Computed values

compound  symmetry  case  functional  result
lanthanum yttrium oxide La₄Y₂O₉  C2/m  at a pressure of 5 GPa  r2SCAN  electron effective mass 1.17 electron masses
indium gallium aluminum antimonide InGa₂Al₂Sb₅  Cm  (010) in-plane biaxial strain of +0.8%  PBE  volume 31.7 Å³ per atom